DFT results

At the rev-vdW-DF2 level, As2Se2S (C2/m) shows a chain binding energy of 386 meV/Å and a formation energy of a single chain from the most stable bulk polymorph of 386 meV/Å.
At the rev-vdW-DF2 level, As2Te2S (C2/m) shows a chain binding energy of 390 meV/Å and a formation energy of a single chain from the most stable bulk polymorph of 390 meV/Å.
At the r2SCAN+rVV10 level, AlPS4 (P-42c) shows a chain binding energy of 119 meV/Å.
According to rev-vdW-DF2, GeS2 (Ibam) has a chain binding energy of 112 meV/Å and a formation energy of a single chain from the most stable bulk polymorph of 153.2 meV/Å.